| compound | space group | system | functional | remark | result |
|---|---|---|---|---|---|
| asymmetric 46.4° grain boundary (12 -11 5)/(16 -3 -5) (Σ29) in L12 Al3Sc | - | - | r2SCAN + Landauer transport | this method missed its lab check on pure metals' clean boundaries | RA product 1.84 fΩ m²; average electron reflection coefficient, incident from the (12 $\bar{1}$1 5) grain 50.7 %; average electron reflection coefficient, incident from the (16 $\bar{3}$ $\bar{5}$) grain 51.8 %; Landauer conductance per unit area 0.2793 ×10¹⁵ S/m² |
| the reaction SiCl2N(CH3)2* → N(CH3)2* + SiCl2* on Ni-terminated δ-Ni2Si(100) (axes b < a < c) | - | - | r2SCAN+rVV10//rev-vdW-DF2 | the same calculation in rev-vdW-DF2 missed its lab check | E$_{TS}$ − E$_{IS}$, with the adsorbed reactant as initial state 1.14 eV |
| gas-phase reaction CH3CH(CH3)CH(CH3)CH3 → 2 CH3CHCH3 | - | - | optB88-vdW//PBE0-D3(BJ) | not checked against measurements | molar reaction enthalpy at 298 K 322.7 kJ mol⁻¹ |
| Sc,F-codoped monoclinic HfO$_{2}$ (P21/c) with Sc on 12.5% of cation sites and F on 6.25% of anion sites | - | stress-free, one quasi-random Hf28Sc4O60F4 cell | DFT-r2SCAN | not checked against measurements | ⟨ε$_{∞}$⟩ 4.41 |
| gaseous ReI5 | - | name: rhenium pentaiodide | r2SCAN-D4//ωB97X-D3(BJ) | the singlet is spin-contaminated, so the true gap is probably about twice this | E(singlet) − E(triplet) 0.27 eV |
| gaseous ZrO2 | - | name: zirconium dioxide | CCSD(T)//ωB97X-D3(BJ) | - | adiabatic ionization energy (AIE) 9.10 eV |
| pristine Ru(0001) | - | reaction Hf(OtBu)4 → Hf(OtBu)3* + OtBu* (Hf(OtBu)4 = tetrakis(tert-butoxo)hafnium) at a full inhibitor layer of 3-hexyne (bound by hexyne → C6H9* + ½ H2; 3.2 per nm²), 1.57 nm² cell, gas at 10 Pa | transition-state theory on rev-vdW-DF2//r2SCAN+rVV10 | not checked against measurements; from a constrained structure, not a true saddle; the final products' energy is unknown; the inhibitors move aside, over an unknown barrier; with estimated vibrations | log10 of the net rate per site in s⁻¹ at 150 °C, ignoring competing reactions -61.4; log10 of the net rate per site in s⁻¹ at 250 °C, ignoring competing reactions -50.7; log10 of the net rate per site in s⁻¹ at 350 °C, ignoring competing reactions -43.3 |
| CH$_{3}$CH$_{2}$CH$_{2}$CH(ads) → CH$_{3}$CH$_{2}$CH$_{2}$C(ads) + H(ads) on the Mo(110) surface | - | - | optB88-vdW//rev-vdW-DF2 | the same calculation in rev-vdW-DF2 missed its lab check | E$_{TS}$ − E$_{IS}$, with the adsorbed reactant as initial state 0.28 eV |
| α-phase Al$_{2}$O$_{3}$(0001) surface after hydroxylation, with an areal density of bridging OH of 15.3 nm⁻² | - | reaction O-H* + InMe3 → O-InMe2* + CH4 (first ligand exchange), 1.37 nm² cell | rev-vdW-DF2//r2SCAN+rVV10 | r2SCAN+rVV10 missed its lab check on barriers | barrier height referenced to the adsorbed state 1.03 eV; ΔE$_{TS}$ with reactants at infinite separation as reference -0.03 eV; reverse activation energy from the adsorbed products 1.50 eV |
| low-density amorphous structure of InGaZnO$_{4}$ at 5.53 grams per cubic centimetre | - | O vacancy (charge +1; the missing O was bonded to 2 In and 2 Zn; nearest metals In at 1.9 Å, In at 2.2 Å, Zn at 2.4 Å, Zn at 3.1 Å and Zn at 3.6 Å) | DFT-HSE06 | not checked against measurements; a learned potential made the glass | ΔE vs. the mean of the q+1 and q−1 charge states (state q never stable if ΔE > 0) 0.50 eV |
| alpha-Ge | - | Ca$_{Ge}$ center, charge -2, Ca relaxed off the site, like an interstitial beside a vacancy, no free-carrier scattering | PBEsol (partly with r2SCAN force constants) + T-matrix and Boltzmann transport | the same calculation in r2SCAN missed its lab check on dopants that give free carriers; from a small supercell, whose images affect the defect strongly; the host's gap nearly or wholly closes in this functional; rough, as an atom is too loosely held to be harmonic; sensitive to a small gap between the defect's levels | lattice thermal conductivity at 300 K for a defect concentration of 1 × 10¹⁷ cm⁻³ 49.7 W/m·K; lattice thermal conductivity at 300 K for a defect concentration of 1 × 10¹⁸ cm⁻³ 47.7 W/m·K; lattice thermal conductivity κ$_{l}$ (300 K, 1e19 defects/cm³) 37.7 W/m·K; κ$_{L}$ at 300 K with 1 × 10²⁰ defects/cm³ 18.8 W/m·K |
| rock salt Zn0.67Mg0.33O with Ga on 12.5% of the cation sites and compensating vacancies on 6.25% of the cation sites | - | stress-free, one quasi-random Zn23Mg16Ga6O48 cell | r2SCAN+rVV10 | not checked against measurements | unit-cell parameter a 4.217 Å |
| gaseous TiCl4(PMe3) | - | name: tetrachloro(trimethylphosphine)titanium | B2GP-PLYP-D3(BJ)//ωB97X-D3(BJ) | not checked against measurements | IP_vert 9.09 eV; adiabatic ionization energy (AIE) 8.25 eV; vertical electron affinity EA_v 1.82 eV; EA_ad 2.31 eV; negative-ion vertical detachment energy 2.64 eV |
| Ti-Al compound TiAl | P4/mmm | (111) SESF, with a shift of 1/6[11-2] on each of two neighbouring planes | RPBE on r2SCAN geometries | the same calculation in r2SCAN missed its lab check | planar fault energy 152 mJ/m² |
| isolated P⁰–As⁰ atom pair | - | lowest electronic state found, the interaction energy over the bare nuclei's repulsion | scalar-relativistic r2SCAN | not checked against measurements | screening function φ(0.5 Å) 0.0696; screening function φ(0.6 Å) 0.0469; screening function φ(0.7 Å) 0.0313; screening function φ(0.8 Å) 0.0217; screening function φ(0.9 Å) 0.0156; screening function φ(1 Å) 0.0113 |
| wurtzite GaN | P6$_{3}$mc | Mn$_{i}$ center, in the lowest form on its migration path | DFT-r2SCAN | a rival form or path lies close; the supercell may bias an open shell's anisotropy; not checked against measurements | lowest principal value of the elastic dipole tensor for q = +2, E$_{F}$ = E$_{VBM}$ (positive = expansive) 13.0 eV; elastic dipole P$_{mid}$ (intermediate eigenvalue, positive for outward expansion of the crystal), charge +2, E$_{F}$ = VBM 20.7 eV; maximum eigenvalue of the elastic dipole tensor P$_{ij}$ for q = +2 and E$_{F}$ = E$_{VBM}$ (positive = expansive) 20.7 eV |
| sublimation Mn2(C4H14NSi2)4(s) → Mn2(C4H14NSi2)4(g) (C4H14NSi2 has SMILES C[SiH](C)[N-][SiH](C)C) | - | molecular crystal, space group P-1, 1 formula unit per primitive cell | r2SCAN-D4//rev-vdW-DF2 | the same calculation in rev-vdW-DF2 missed its lab check on differences between like compounds; the crystal's bond lengths may be wrong, to judge by measurements | sublimation energy at 0 K without ZPE 151.2 kJ mol⁻¹; enthalpy of sublimation at 298 K, estimated as the static sublimation energy minus 2RT 146.3 kJ mol⁻¹; van der Waals (D4) contribution to the static-lattice sublimation energy 112.7 kJ mol⁻¹ |
| gaseous Pt(O2CH) | - | name: (formato)platinum | B2GP-PLYP-D3(BJ)//ωB97X-D3(BJ) | not checked against measurements; lacks the spin-orbit correction | IP_vert 9.31 eV |
| acetylacetone (enol) adsorbed on Si(100)-(2×1), with one F on each dimer atom | - | coverage 0.85 per nm², intact | r2SCAN+rVV10 | - | closest nonbonded contact between adsorbate O and surface Si 3.19 Å; largest O-H bond length change, adsorbed minus free molecule -0.017 Å; largest C-O bond length change, adsorbed minus free molecule 0.015 Å; largest C-H bond length change, adsorbed minus free molecule -0.010 Å |
| bare Pt(111) surface | - | surface Pt atom (bonded to 9 Pt, and to N of the adsorbate; 0.2 Å above the adsorbate-free surface's top heavy atom; one of 2 alike) beside the adsorbed product of the step SiMe3(NMe2) → SiMe3* + NMe2*, coverage 0.94 per nm² | RPBE ΔSCF on r2SCAN+rVV10 geometries | its lab check passed, but had no case like this; the program warned about the relaxation's electronic state; the product may have lower forms | Pt 4f7/2 core-level binding energy (CLBE, Fermi-level reference, aligned to one measured peak) 71.27 eV; ΔE$_{B}$(Pt 4f7/2) relative to the substrate line 0.21 eV |
| low quartz (O$_{2}$Si) | - | nearest-neighbor B$_{Si}$–S$_{O}$ pair, charge -1, C1 symmetry | PBEsol at r2SCAN's lattice | - | average distance between the defect B atom and 3 neighboring O atoms 1.445 Å |
| a-InGaZnO (In:Ga:Zn = 10:1:1) | - | O atom (neighbours Zn at 1.93 Å (which has 4 O), In at 2.05 Å (5 O), In at 2.08 Å (6 O)), defect-free, quenched sample 1, 1 eV broadening, energy scale calibrated to ZnO's measured peak | r2SCAN with a full core hole | such values missed their lab check; a learned potential made the glass | X-ray absorption onset E$_{onset}$ at the O K edge (0.25 Mb criterion) 531.33 eV; centroid energy of the O K-edge absorption spectrum between 528 and 548 eV 538.19 eV; location of the 1st of 3 maxima in the O K-edge absorption cross-section 532.9 eV; O K-edge XAS peak position (peak 2 of 3) 536.3 eV; O K-edge absorption peak energy (3rd of 3 peaks) 538.3 eV |
| cleavage of free B(GeH$_{3}$)Cl$_{2}$⁺ into B(GeH$_{3}$)Cl and Cl with the charge retained on the Cl fragment | - | - | ωB97M-V//ωB97X-D3(BJ) | not checked against measurements | ΔE of dissociation at 0 K 8.62 eV |
| amorphous InGaO_x (In/Ga = 3/1) | - | O atom (bonded to 2 In and 2 Ga; 3.86 Å from the defect) at an O vacancy holding two H (charge 0; as two H on metals; the missing O was bonded to 3 In; nearest metals In at 1.9 Å, In at 2.1 Å, In at 2.1 Å, In at 3.7 Å and In at 3.7 Å) | DFT-r2SCAN | not checked against measurements; a learned potential made the glass; with the core hole its sign may differ | initial-state O 1s core-level binding energy shift relative to the O average in the defect-free film 0.55 eV; initial-state oxygen 1s core-electron binding energy minus that of the same atom without the defect 0.12 eV |
| a-InGaZnO (In:Ga:Zn = 4:1:1) | - | O atom (of those within 4 Å) whose 1s level changes most at an O vacancy (charge +2) | r2SCAN with half a core hole | such values missed their lab check; a learned potential made the glass; some sites include a lasting rearrangement of the glass | standard deviation (1σ) of the O K-edge absorption centroid shift over 16 sites 0.34 eV; change in centroid energy of an atom's O K-edge absorption on introducing the defect, averaged over the 3 sites with a first coordination shell of 2 In and 1 Ga -0.16 eV; shift of the centroid of the O K-edge absorption (relative to the same atom without the defect, mean over the 3 sites where it's bonded to 2 In, 1 Ga and 1 Zn) -0.21 eV; shift of the centroid of the O K-edge absorption (relative to the same atom without the defect, mean over the 3 sites where it's bonded to 3 In) -0.28 eV |
| gas-phase reaction MoOCl4 + Si(OCH3)(OSiH3)3 → MoO(OSi(OSiH3)3)Cl3 + CH3Cl | - | second reactant: a molecular model of a methoxy group; surface modeled: silica | PBE0-D3(BJ)//ωB97X-D3(BJ) | not checked against measurements; the new group bends back onto the metal, which a surface may not allow | ΔH of reaction at 298 K -56.2 kJ mol⁻¹ |
| GaAs:Ge (F-43m, [Ge] = 1.4×10²¹ cm⁻³, 6.25% of the As sublattice) | - | periodic array of neutral dopants, at the undoped r2SCAN lattice, no spin-orbit coupling | HSE06 on r2SCAN geometries | not checked against measurements | rms hole–impurity matrix element times supercell volume at momentum transfer 0.78 Å⁻¹, 0.29 eV from the band edge 110 eV Å³ |
| LuRu2Si2 | I4/mmm | r2SCAN structure | LAK | - | product of bulk resistivity and electron mean free path for current along a, with constant mean free path 15.0 ×10⁻¹⁶ Ω m²; ρ₀λ product along c (constant mean free path approximation) 10.1 ×10⁻¹⁶ Ω m²; ratio λ/⟨σ⟩ of mean free path to direction-averaged conductivity (constant λ) 12.9 ×10⁻¹⁶ Ω m² |
| wurtzite GaN alloyed with Be at 8.33% of the metal sites and O at 8.33% of the non-metal sites | - | stress-free, one quasi-random Ga44Be4N44O4 cell, single domain | DFT-r2SCAN | the same calculation in r2SCAN+rVV10 missed its lab check | piezoelectric coefficient d$_{33}$ 2.6 pm/V; piezoelectric coefficient d$_{31}$ -0.2 pm/V; piezoelectric coefficient d$_{15}$ -1.1 pm/V; d$_{33}$,f of a substrate-clamped film along the c axis 2.51 pm/V |
| pristine W(110) | - | dicarbonyl(methylcyclopentadienyl)(nitrosyl)molybdenum adsorbed on a full inhibitor layer of (dimethylamino)trimethylsilane (bound by SiMe3(NMe2) → SiC5H14N* + ½ H2; 2.0 per nm²), less one molecule per cell,, 1.48 nm² cell | r2SCAN+rVV10 | - | minimum O(molecule)–W(surface) distance 1.98 Å; minimum N(molecule)–W(surface) distance 2.05 Å; minimum C(molecule)–W(surface) distance 2.07 Å; height of the precursor Mo atom above the topmost heavy atom of the undisturbed layer -2.5 Å; sum of the Bader net atomic charges over the adsorbed molecule -2.78 e |
| amorphous InZnO_x (In/Zn = 1/5) | - | Zn atom (bonded to 4 O; to 5 O without the defect; 2.55 Å from the defect) at an O vacancy (charge +2; the missing O was bonded to 3 In and 2 Zn; nearest metals In at 2.5 Å, In at 2.5 Å, Zn at 2.5 Å, In at 2.6 Å and Zn at 2.7 Å) | DFT-r2SCAN | not checked against measurements; a learned potential made the glass; without the cell's charged background, about 0.2 eV higher per unit of positive charge; with the core hole its sign may differ | initial-state Zn 1s core-level binding energy shift relative to the Zn average in the defect-free film -0.26 eV; initial-state zinc 1s core-electron binding energy minus that of the same atom without the defect 0.24 eV |
| hydroxylated monoclinic HfO2(-111), with 2.3 terminal OH and 2.3 bridging OH per nm² | - | N atom (in C9H17HfN2O3; bonded to 2 C and Hf, and to Hf of the surface; one of 2 alike) of the adsorbed product of the step O-Hf(C5H5)(NMe2)2* + O3 → O-Hf(C5H5)(NMe2)(NMeCH2-OOOH)* (earlier: HfCp(NMe2)3 binds at O-H and loses NMe2 as HNMe2), coverage 0.76 per nm² | r2SCAN ΔSCF on r2SCAN+rVV10 geometries | not checked against measurements; the product may have lower forms | N 1s core-level shift relative to N bonded to 2 C and one Hf in gas-phase CpHf(NMe2)3 0.20 eV; initial-state N 1s binding-energy shift vs. N bound to 2 C and Hf in gas-phase CpHf(NMe2)3 1.27 eV; electronic relaxation component of the N 1s core-electron binding energy (CEBE) shift from N coordinated by 2 C and one Hf in gas-phase (C5H5)Hf[N(CH3)2]3 -1.07 eV |